zinc(II) oxide [P4/nmm] by DFT-LDA -> lowest zone-centre optic mode frequency (negative when imaginary) -238.8 cm⁻¹
CdHgSTe [P3m1], +1.6% biaxial strain in the (0001) plane, other dimensions held by DFT (r2SCAN) -> lowest zone-centre optic mode frequency (negative when imaginary) 20.28 cm⁻¹
Li2O [Fm-3m], +2% biaxial strain in the (111) plane, other dimensions held by DFT (PBE) -> lowest zone-centre optic mode frequency (negative when imaginary) 372.1 cm⁻¹
W2SSeTe2 [P3m1], biaxially strained by -1.5% in the (0001) plane by rev-vdW-DF2 -> lowest zone-centre optic mode frequency (negative when imaginary) 23.05 cm⁻¹
Cd$_{3}$SSe$_{2}$ [I-4m2] by SevenNet-0 (machine-learned potential) -> lowest zone-centre optic mode frequency (negative when imaginary) 41.93 cm⁻¹
TiTaRu2 [P2/m] by PET-OMat-S (machine-learned potential) -> lowest zone-centre optic mode frequency (negative when imaginary) 53.82 cm⁻¹
Rb$_{2}$PdC$_{2}$ [P-3m1] by DFT (PBE) -> lowest zone-centre optic mode frequency (negative when imaginary) 37.91 cm⁻¹, direction-averaged optical dielectric constant 5.041, static refractive index n(0) averaged over directions 2.245
WO3 [P4/nmm], -1.5% biaxial strain in the (110) plane by MACE-MPA-0 (machine-learned potential) -> lowest zone-centre optic mode frequency (negative when imaginary) -128.8 cm⁻¹